Q: What does DFT (PBEsol) give for RbMg2AsSe in #119 ((001) biaxial strain, ε = -1.5%)?
A: The lattice strain perpendicular to the (001) planes is 0.730 %.

Q: What does DFT (PBEsol) give for chalcopyrite CuInSe2 in I-42d (+1.5% biaxial strain in the (001) plane)?
A: The lattice strain perpendicular to the (001) planes is -2.019 %.

Q: What does DFT (PBE) give for InPS4 in #82 ((001) biaxial strain, ε = -1%)?
A: The lattice strain perpendicular to the (001) planes is 1.041 %.

Q: What does DFT (PBEsol) give for WMoO6 in P4cc (-2.4% biaxial strain in the (001) plane)?
A: The lattice strain perpendicular to the (001) planes is 1.172 %.

Q: What does DFT (r2SCAN) give for scheelite strontium tungstate in #88 ((001) biaxial strain, ε = -3%)?
A: The lattice strain perpendicular to the (001) planes is 2.724 %.

Task: estimate the DFT (PBEsol) result for Bi2O2Se in I4/mmm (-1.6% biaxial strain in the (001) plane).
Answer: lattice strain perpendicular to the (001) planes 1.235 %

Q: What does DFT (PBEsol) give for Zn2SSe in P-4m2 (-2.4% biaxial strain in the (001) plane)?
A: The lattice strain perpendicular to the (001) planes is 2.822 %.

Task: estimate the DFT (LDA) result for InTlSe2 in #140 ((001) biaxial strain, ε = +0.75%).
Answer: lattice strain perpendicular to the (001) planes -0.477 %

Task: estimate the DFT (PBE) result for ordered Hf0.25Zr0.25Ti0.5O2 in #82 ((001) biaxial strain, ε = +0.5%).
Answer: lattice strain perpendicular to the (001) planes -0.388 %

Q: What does DFT (PBEsol) give for Sr2RuNbO6 in #87 ((001) biaxial strain, ε = -0.8%)?
A: The lattice strain perpendicular to the (001) planes is 0.577 %.

Task: estimate the DFT (PBEsol) result for Sr2AsF in #123 ((001) biaxial strain, ε = -2%).
Answer: lattice strain perpendicular to the (001) planes 0.459 %

Q: What does DFT (r2SCAN) give for Cu2PbGeS4 in #82 ((001) biaxial strain, ε = -2.4%)?
A: The lattice strain perpendicular to the (001) planes is 3.245 %.